Computed values

| crystal | space group | theory | bulk modulus [GPa] |
|---|---|---|---|
| Ta3Ge | P42/n | DFT-r2SCAN | 213 |
| YZr11 | P6/mmm | DFT-r2SCAN | 83 |
| BaCaPdZn | R3m | r2SCAN+rVV10 | 26 |
| Ag2HgSnTe4 | I-42m | r2SCAN+rVV10 | 44 |